At the PBEsol on rescaled r2SCAN geometries level, the bound Ar–vacancy pair, with the vacancy on the N site, in TaN (tantalum nitride) (P-6m2) (Ar coordination: 6 Ta + 8 N) (remark: not checked against measurements; the small cell strains the interstitial, raising its energy; a lower, broken-up form of the interstitial isn't counted) shows a binding energy E_b between the vacancy and the Ar interstitial (zero-point vibrations omitted, positive if binding is favourable) of 7.80 eV and an Ar–vacancy binding energy (relative to interstitial Ar, positive for attraction, with r2SCAN ZPE correction) of 7.80 eV.

At the DFT (r2SCAN) level, Ar at a vacancy trap site in Pt (platinum) (Fm-3m) (Ar coordinated by 12 Pt) (remark: not checked against measurements; run without spin, though r2SCAN would give the crystal moments; the small cell strains the interstitial, raising its energy) shows a binding energy E_b between the vacancy and the Ar interstitial (zero-point vibrations omitted, positive if binding is favourable) of 5.34 eV and an interstitial Ar–vacancy binding energy including zero-point energy (positive = attractive) of 5.34 eV.

At the RPBE on rescaled r2SCAN geometries level, Ar trapped at a vacancy of C in TaC (Fm-3m) (Ar next to 6 Ta and 12 C) (remark: not checked against measurements; the small cell strains the interstitial, raising its energy) shows a binding energy E_b between the vacancy and the Ar interstitial (zero-point vibrations omitted, positive if binding is favourable) of 4.67 eV and an Ar–vacancy binding energy (relative to interstitial Ar, positive for attraction, with r2SCAN ZPE correction) of 4.68 eV.

At the RPBE on rescaled r2SCAN geometries level, Ar at a vacancy trap site in Al (aluminum) (Fm-3m) (Ar coordinated by 12 Al) (remark: not checked against measurements; the small cell strains the interstitial, raising its energy) shows a binding energy E_b between the vacancy and the Ar interstitial (zero-point vibrations omitted, positive if binding is favourable) of 3.03 eV and an Ar–vacancy binding energy (relative to interstitial Ar, positive for attraction, with r2SCAN ZPE correction) of 3.03 eV.